TmNdO2Te [I4mm] / r2SCAN / density ρ 7.95 g/cm³ / energy above the lowest-energy combination of other phases 20 meV atom⁻¹
SnBe2SiAs4 [Pc] / r2SCAN / density ρ 4.68 g/cm³ / cohesive energy (E_coh) 3.61 eV/atom
magnesium manganese oxide (Mg5MnO6) [C2/m] / r2SCAN+U / density ρ 3.92 g/cm³ / energy above the lowest-energy combination of other phases 16 meV atom⁻¹
potassium sodium nickel phosphide (KNaNiP2) [Fmmm] / r2SCAN / density ρ 2.95 g/cm³ / energy above the lowest-energy combination of other phases 246 meV atom⁻¹ / cohesive energy (E_coh) 2.99 eV/atom / total density of states (TDOS) at EF 0.51 per eV per atom
iron vanadium oxide (FeVO3) [R-3] / r2SCAN+U / density ρ 5.07 g/cm³
iron oxide (FeO) [C2/c] / r2SCAN+U / density ρ 5.80 g/cm³ / energy above the lowest-energy combination of other phases 18 meV atom⁻¹ [experimental value: FeO (cubic, Fm-3m): density = 5700 kg/m³ (298 K)]
Rb2TeSe3 [P2_13] / r2SCAN+rVV10 / density ρ 4.24 g/cm³ / energy above the lowest-energy combination of other phases 49 meV atom⁻¹ / cohesive energy (E_coh) 2.85 eV/atom
YHf2Au7 intermetallic [P4/nmm] / r2SCAN / density ρ 15.96 g/cm³ / energy above the lowest-energy combination of other phases 29 meV atom⁻¹ / cohesive energy (E_coh) 4.71 eV/atom / total density of states (TDOS) at EF 0.26 per eV per atom
Ga11In12Si2P23 [P3m1] / r2SCANh / density ρ 4.40 g/cm³
monoclinic MoY2O6 / r2SCAN / density ρ 5.35 g/cm³ / energy above the lowest-energy combination of other phases -42 meV atom⁻¹ / cohesive energy (E_coh) 6.64 eV/atom
Co5Ge2Sb [I4/mcm] / r2SCAN / density ρ 8.98 g/cm³ / energy above the lowest-energy combination of other phases 222 meV atom⁻¹ / cohesive energy (E_coh) 4.10 eV/atom / total density of states (TDOS) at EF 0.19 per eV per atom
strontium zirconium antimonide (SrZrSb) [I4/mmm] / r2SCAN+rVV10 / density ρ 5.69 g/cm³ / energy above the lowest-energy combination of other phases 130 meV atom⁻¹ / cohesive energy (E_coh) 4.41 eV/atom / total density of states (TDOS) at EF 0.76 per eV per atom
Ru10Ir17 intermetallic [F-43m] / PBEsol / density ρ 19.08 g/cm³ / energy above the lowest-energy combination of other phases 32 meV atom⁻¹ / total density of states (TDOS) at EF 0.98 per eV per atom
YOI [P4/nmm] / r2SCAN / density ρ 5.21 g/cm³ / energy above the lowest-energy combination of other phases -107 meV atom⁻¹ / cohesive energy (E_coh) 5.75 eV/atom
CeNiGa [Pnma] / r2SCAN / density ρ 8.10 g/cm³ / energy above the lowest-energy combination of other phases 26 meV atom⁻¹ / cohesive energy (E_coh) 4.40 eV/atom / total density of states (TDOS) at EF 1.18 per eV per atom
Ti6RhGa intermetallic [P4/mmm] / r2SCAN / density ρ 5.93 g/cm³ / energy above the lowest-energy combination of other phases 77 meV atom⁻¹ / cohesive energy (E_coh) 4.89 eV/atom / total density of states (TDOS) at EF 1.22 per eV per atom